DFT results

The Nb_Zr–Hf_Zr complex in monoclinic ZrO2 (P2_1/c) (charge -1, spin 1, about C1 symmetry, nucleus: Nb with 7 O at 2.11 to 2.28 Å, part of the defect and with the most spin) was studied in PBEsol on HSE06 geometries (remark: transition-metal guests' couplings missed their lab check; much of the isotropic part may be the PAW potential's error; the PAW potential put a test molecule's isotropic part far off; the orbital term is left out, and may be large), where its A_iso(⁹³Nb) equals -127 MHz.